According to DFT-PBEsol, rhombohedral Ge6SnSSe6 (space group R3m) (remark: without LO-TO splitting) has a maximum zone-center phonon frequency (no LO-TO splitting) of 236 cm-1.

At the DFT-PBEsol level, Cd2SnPbPAs3 (space group P1) shows a first-shell Sn bond distance (max.) of 2.627 angstrom.